Simulation summary

| Compound | Symmetry | Case | Theory | Calculated widest gap in the density of states around EF [eV] | Calculated gap between the highest occupied and lowest unoccupied levels [eV] |
|---|---|---|---|---|---|
| LiCdBO3 | P-6, No. 174 | neutral vacant Cd site, 36 atoms per supercell | r2SCAN | 2.701 | 0.000 |
| GeSi2N4 | P2_1/m, No. 11 | - | LAK | 4.666 | 4.666 |
| ordered ZnS0.5Se0.5 | Cm, No. 8 | neutral vacant Se site (site 1 of 4), 32 atoms per supercell | r²SCAN+rVV10 | 2.018 | 2.018 |
| In2Ga4BP7 | Cm | Pb substituting for In (site 2 of 2), 1 in 4 | r2SCAN | 0.623 | 0.000 |